Calculated properties

compound; case; theory; remark; ⁶⁷Zn quadrupole coupling C_Q (eQV_zz/h) [MHz]; asymmetry parameter of the nuclear quadrupole interaction
InGaZnO4 in the amorphous phase; "Zn atom (with a share of the trapped electrons; neighbours O at 1.94, 2.14 and 2.19 Å; nearest metal In at 2.58 Å; 3.68 Å from the defect) at interstitial H (charge -1; as a hydroxyl; nearest metals Ga at 2.5 Å, Ga at 2.5 Å, Zn at 2.6 Å, Zn at 3.0 Å and In at 3.3 Å)"; HSE06 on r2SCAN geometries; "such values missed their lab check; a learned potential made the glass; it may ionize in a larger cell; metals trap two of the electrons, and in HSE06 such forms are almost never as stable as charge +1; includes a lasting rearrangement of the glass"; -23.5; 0.80